* ordered Zr0.5Ti0.5O2 (I41/a): DFT (PBE) (remark: doubtful: the cell and its end members may not have kept one structure) E_mix (ref. ZrO2 and TiO2, both P42/nmc) -61.12 meV/atom
* ordered Zr0.25Ti0.75O2 (I-42m): DFT (PBEsol) (remark: doubtful: the cell and its end members may not have kept one structure) E_mix (ref. ZrO2 and TiO2, both P42/nmc) -5.056 meV/atom